Computed values

According to RPBE, the P-doped Σ7 (0001) twist grain boundary of hcp Ru (with 0.75 solute atoms per square nanometre) (remark: the same calculation in r2SCAN missed its lab check) has a strongest-binding-site segregation energy, relative to the most stable site in bulk Ru (negative if bound) of -1.07 eV.